Q: What does r2SCAN ΔSCF on r2SCAN+rVV10 geometries give for an O atom (in C5H5FeO3; bonded to 2 O) of the adsorbed product of the step O-Fe(C5H5)* + O3 → O-Fe(C5H5O3)* (earlier: FeCp2 binds at O-H and loses Cp as CpH) on (101) face of alpha-cristobalite SiO2 carrying 4.9 hydroxyls per square nanometre as single silanols (at a coverage of 0.61/nm²) (remark: not checked against measurements; the product may have lower forms)?
A: The initial-state part of the O 1s shift (relative to O bonded to 2 O in gaseous O3) is -4.86 eV.

Task: estimate the r2SCAN ΔSCF on r2SCAN+rVV10 geometries result for a surface O atom (bonded to H and 3 La, and to Zr of the adsorbate; donating an H bond to N; 0.1 Å below the adsorbate-free surface's top heavy atom) beside the adsorbed product of the step O-H* + Zr(NMe2)4 → O-Zr(NMe2)3* + HNMe2 on hydroxylated hexagonal La2O3(0001) (10.0 OH/nm²) (at a coverage of 0.83/nm²) (remark: its lab check passed, but had no case like this; one of several forms of this termination; the surface is metastable, as it has a lower form; the substrate's O line converged slowly; the product may have lower forms).
Answer: initial-state contribution to the substrate-referenced oxygen 1s binding-energy shift 0.98 eV